Compound	Case	Functional	Remark	Result
AlMe2Cl adsorbed on Si(111), with one Cl on each top Si atom	coverage 0.87 per nm², intact	RPA@PBEsol//r2SCAN+rVV10	not checked against measurements; counts from the monomer, though the vapour can be largely dimers	adsorption energy (negative if bound) -0.29 eV
ZrCp(NMe2)3 adsorbed on hydroxylated bixbyite Y2O3(111), with 3.1 bridging OH per nm²	undissociated, 0.52 molecules/nm²	ωB97M-V//r2SCAN+rVV10	not checked against measurements	adsorption energy (negative if bound) -2.04 eV
O2 adsorbed on hydroxylated wurtzite ZnO(0001), with 5.6 bridging OH per nm²	coverage 0.92 per nm², intact	RPBE-D3//r2SCAN+rVV10	not checked against measurements; the slab has an unscreened polarization field	adsorption energy (negative if bound) -0.16 eV
MeSH adsorbed on bare NiSi(010), in the setting Pnma, whose b is the shortest axis	undissociated, 0.89 molecules/nm²	rev-vdW-DF2	not checked against measurements; may include a relaxation of the slab itself; the thin slab distorts; the surface is metastable, as it has a lower form; at best metastable, as a reacted form is lower in r2SCAN+rVV10	adsorption energy (negative if bound) -0.95 eV
3-hexyne adsorbed on Ru(0001), with a full layer of H in fcc hollows	undissociated, 0.99 molecules/nm²	rev-vdW-DF2	not checked against measurements; at best metastable, as a reacted form is lower in r2SCAN+rVV10; a bond of the surface opens	adsorption energy (negative if bound) -1.27 eV
octafluorocyclobutane adsorbed on α-cristobalite SiO2(101) with 4.9 single silanols per nm²	undissociated, 0.61 molecules/nm²	rev-vdW-DF2//r2SCAN+rVV10	the same calculation in r2SCAN+rVV10 missed its lab check	adsorption energy (negative if bound) -0.33 eV
HCN adsorbed on hydroxylated α-Al2O3(0001), with 15.3 bridging OH per nm²	coverage 0.73 per nm², intact	RPBE-D3//r2SCAN+rVV10	not checked against measurements	adsorption energy (negative if bound) -0.45 eV
SiMe2(NMe2)2 adsorbed on hydroxylated rutile SnO2(110), with 4.7 terminal OH and 4.7 bridging OH per nm²	undissociated, 0.78 molecules/nm²	ωB97M-V//r2SCAN+rVV10	not checked against measurements; depends on the slab's thickness	adsorption energy (negative if bound) -0.78 eV
EtSH adsorbed on bare Ir(111)	coverage 0.98 per nm², intact	rev-vdW-DF2	the same calculation in r2SCAN+rVV10 missed its lab check	adsorption energy (negative if bound) -1.48 eV
NH3 adsorbed on bare TiN(100)	coverage 0.86 per nm², intact	rev-vdW-DF2	the same calculation in r2SCAN+rVV10 missed its lab check	adsorption energy (negative if bound) -0.86 eV
SO2 on β-Si3N4(0001) with surface coverages of 6.0 NH2/nm² and 6.0 NH/nm²	undissociated, 0.67 molecules/nm²	r2SCAN+rVV10	not checked against measurements	adsorption energy (negative if bound) -0.68 eV
O-precovered Mo(110) (6.2 O per nm²) with adsorbed MoO2Br2	1.12 nm² surface supercell	r2SCAN+rVV10//rev-vdW-DF2	the same calculation in rev-vdW-DF2 missed its lab check on clean surfaces; the layer rearranges into a higher form than its reference, and a lower one may exist; it may split as it lands	adsorption energy (negative if bound) -4.80 eV; change in adsorption energy from the clean surface (positive if weaker) 1.24 eV
N2(ads) on NiAl(110) with Al/Ni termination	-	r2SCAN+rVV10//rev-vdW-DF2	the same calculation in rev-vdW-DF2 missed its lab check	adsorption energy (negative if bound) -0.24 eV; formation energy (against NH3(g) and H2(g)) 1.74 eV
NF3 on fluorinated m-HfO2(001) (7.6 bridging F/nm²)	undissociated, 0.95 molecules/nm²	r2SCAN+rVV10	not checked against measurements; one of several forms of this termination; the surface is metastable, as it has a lower form; at best metastable, as a reacted form is lower in r2SCAN+rVV10	adsorption energy (negative if bound) -0.55 eV
AlH(N(CH3)2)2 surface species on (111)-oriented, Al/Sc-terminated Al3Sc	-	optB88-vdW//rev-vdW-DF2	the same calculation in rev-vdW-DF2 missed its lab check	adsorption energy (negative if bound) -2.18 eV; formation energy (against Al(s), CH4(g), NH3(g) and H2(g)) 1.20 eV
MoO2Cl2 adsorbed on diamond(100)-(2×1) with one H on each dimer atom	undissociated, 0.99 molecules/nm²	r2SCAN+rVV10	not checked against measurements	adsorption energy (negative if bound) -0.38 eV
CO(ads) on Si-terminated t-MoSi2(112) with preadsorbed Si (15.7 nm⁻²)	1.65 nm² surface supercell	rev-vdW-DF2	this method missed its lab check on clean surfaces; the surface itself rearranges; the layer rearranges into a lower form than its reference; the search may have missed a lower arrangement of the layer; the layer is metastable	adsorption energy (negative if bound) -1.02 eV
iPrOH adsorbed on bare MgO(100)	undissociated, 0.71 molecules/nm²	RPBE-D3//r2SCAN+rVV10	-	adsorption energy (negative if bound) -0.78 eV
Cu(111) with adsorbed WOF4 and no other surface species or termination layer	undissociated, 1.14 molecules/nm²	vdW-DF2	the same calculation in r2SCAN+rVV10 missed its lab check	adsorption energy (negative if bound) -0.40 eV